Ga1 Ge1 Sc1 Te4, sheet, on the lattice of ScGeSbTe4; LDA; density of states within about 0.2 eV of the Fermi level: 0.403 states/eV per atom
tetragonal C1 Hf4 N1 (I-4m2), -2.25% biaxial strain in the (001) plane, other dimensions held; PBE; density of states within about 0.2 eV of the Fermi level: 0.358 states/eV per atom
cubic molybdenum carbide MoC (F-43m); vdW-DF-C09; density of states within about 0.2 eV of the Fermi level: 0.621 states/eV per atom; mean Fermi velocity: 3.805 10⁵ m/s
orthorhombic Ge1 Si1 Sn2 (Pmm2); PBEsol (remark: doubtful); density of states within about 0.2 eV of the Fermi level: 0.059 states/eV per atom
hexagonal tantalum niobium phosphide TaNbP2 (P-6m2); r2SCAN+rVV10 (remark: doubtful); density of states within about 0.2 eV of the Fermi level: 0.641 states/eV per atom
tetragonal barium titanium telluride Ba2TiTe4 (I4/mmm); PBEsol (remark: doubtful); density of states within about 0.2 eV of the Fermi level: 0.200 states/eV per atom
tetragonal intermetallic TlGaBi2 (P4/mmm), +2% biaxial strain in the (001) plane; PBE (remark: doubtful); density of states within about 0.2 eV of the Fermi level: 0.433 states/eV per atom; mean Fermi velocity: 6.119 10⁵ m/s
cubic intermetallic Li2AgAl (F-43m); PBEsol; density of states within about 0.2 eV of the Fermi level: 0.321 states/eV per atom; mean Fermi velocity: 9.952 10⁵ m/s; shear modulus (Hill average): 30.63 GPa; Young's modulus (Hill average): 77.64 GPa; elastic constant C11: 73.88 GPa; elastic constant C12: 46.55 GPa
LiPdAl2 (Fm-3m); PBEsol; density of states within about 0.2 eV of the Fermi level: 0.224 states/eV per atom; mean Fermi velocity: 10.73 10⁵ m/s
tetragonal thorium platinum germanide ThPt2Ge2 (I4/mmm); r2SCAN+SOC; density of states within about 0.2 eV of the Fermi level: 0.453 states/eV per atom
B2 AlNi (Pm-3m); PBEsol; density of states within about 0.2 eV of the Fermi level: 0.414 states/eV per atom; mean Fermi velocity: 7.349 10⁵ m/s
hcp Lu; WC; density of states within about 0.2 eV of the Fermi level: 1.608 states/eV per atom
tetragonal Hg3 S2 Sn1 Te2 (P4/mmm), on the lattice of Pb3SnS2Te2; r2SCAN; density of states within about 0.2 eV of the Fermi level: 0.396 states/eV per atom
TaZr2NbSi4 (Pmmm); PBE; density of states within about 0.2 eV of the Fermi level: 0.484 states/eV per atom; shear modulus (Hill average): 64.23 GPa; Young's modulus (Hill average): 167.2 GPa
GePb4C5 (R3m); r2SCAN+rVV10; density of states within about 0.2 eV of the Fermi level: 0.271 states/eV per atom
dhcp Mg (P63/mmc); RPBE; density of states within about 0.2 eV of the Fermi level: 0.429 states/eV per atom
Ta3W3N4 (P4mm), +1.5% uniaxial strain along [001]; WC; density of states within about 0.2 eV of the Fermi level: 0.267 states/eV per atom
InSbTe4 (Cmmm); PBEsol; density of states within about 0.2 eV of the Fermi level: 0.907 states/eV per atom
monoclinic intermetallic CoAgCu2 (C2/m), +3% biaxial strain in the (001) plane, other dimensions held; PBEsol; density of states within about 0.2 eV of the Fermi level: 0.985 states/eV per atom; mean Fermi velocity: 2.670 10⁵ m/s; spin polarisation near the Fermi level: -66.49 %; largest spin moment on one atom: 1.669 μB
TiNbCuAl5 (P4/mmm), -1% biaxial strain in the (001) plane; r2SCAN; density of states within about 0.2 eV of the Fermi level: 0.632 states/eV per atom; energy relative to the unstrained cell: 2.793 meV/atom; mean in-plane stress, positive in tension: -3.026 GPa
tetragonal intermetallic Y2AgGa (P4/mmm), at 6 GPa; PBE; density of states within about 0.2 eV of the Fermi level: 0.645 states/eV per atom; mean Fermi velocity: 3.472 10⁵ m/s
trigonal Mn1 N1 P1 Sn1 (P3m1), -1% uniaxial strain along [1-100]; PBEsol; density of states within about 0.2 eV of the Fermi level: 0.509 states/eV per atom; mean Fermi velocity: 3.078 10⁵ m/s; spin polarisation near the Fermi level: -25.03 %; largest spin moment on one atom: 1.977 μB; energy relative to the unstrained cell: 0.493 meV/atom; uniaxial stress, positive in tension: -0.992 GPa
SiGe7 (Cm), +1% biaxial strain in the (010) plane; GFN1-xTB (tight binding); density of states within about 0.2 eV of the Fermi level: 0.042 states/eV per atom; energy relative to the unstrained cell: 1.988 meV/atom; mean in-plane stress, positive in tension: 1.313 GPa
tetragonal As3 Ba2 P1 Pd4 (P4mm), +1% biaxial strain in the (110) plane; PBE (remark: doubtful); density of states within about 0.2 eV of the Fermi level: 0.415 states/eV per atom; energy relative to the unstrained cell: 0.777 meV/atom
β′-AgZn (Pm-3m); r2SCAN+D3(BJ)-ATM; density of states within about 0.2 eV of the Fermi level: 0.233 states/eV per atom; mean Fermi velocity: 15.29 10⁵ m/s
tetragonal indium sodium sulfide InNaS (P4/mmm); r2SCAN; density of states within about 0.2 eV of the Fermi level: 0.315 states/eV per atom; mean Fermi velocity: 6.223 10⁵ m/s
rhombohedral Bi (R-3m), -1% biaxial strain in the (0001) plane; vdW-DF; density of states within about 0.2 eV of the Fermi level: 0.113 states/eV per atom; energy relative to the unstrained cell: 1.280 meV/atom; mean in-plane stress, positive in tension: -0.457 GPa
hexagonal intermetallic NaLiHg (P-6m2); RPBE; density of states within about 0.2 eV of the Fermi level: 0.491 states/eV per atom; mean Fermi velocity: 7.375 10⁵ m/s; shear modulus (Hill average): 8.42 GPa; Young's modulus (Hill average): 21.82 GPa; elastic constant C11: 41.33 GPa; elastic constant C12: 17.75 GPa
CoTi (Pm-3m), at 6 GPa; PBE; density of states within about 0.2 eV of the Fermi level: 1.354 states/eV per atom
orthorhombic titanium zirconium tungsten silicide TiZr2WSi4 (Pmm2); revPBE; density of states within about 0.2 eV of the Fermi level: 0.454 states/eV per atom
tetragonal hafnium zirconium nitride Hf3Zr2N5 (I4/mmm), +6.75% shear strain between [100] and [001]; PBEsol; density of states within about 0.2 eV of the Fermi level: 0.298 states/eV per atom; energy relative to the unstrained cell: 20.83 meV/atom; shear stress: 8.781 GPa
hexagonal hafnium tungsten nitride HfWN2 (P-6m2), at 8 GPa; LDA; density of states within about 0.2 eV of the Fermi level: 0.262 states/eV per atom; mean Fermi velocity: 2.897 10⁵ m/s